DFT results

| crystal | system | theory | remark | ¹¹⁵In nuclear quadrupole coupling constant (C_Q) [MHz] |
|---|---|---|---|---|
| amorphous InGaZnO4 of low density (4.75 g/cm³) | In atom (bonded to 4 O at 2.03 to 2.25 Å), defect-free, quenched sample 3 | HSE06 on r2SCAN geometries | such values missed their lab check, which had only other elements; a learned potential made the glass | 408 |